First-principles data

r2SCAN+rVV10 run on C₁₀H₁₆CdN₂O₄S₄ (space group P1̄, no. 2) finished: shear modulus μ = 6.3 GPa, E = 16.7 GPa, Poisson's ratio σ = 0.32, calculated density = 1.98 g/cc, hydrostatic bulk modulus = 14.1 GPa, A_U = 3.2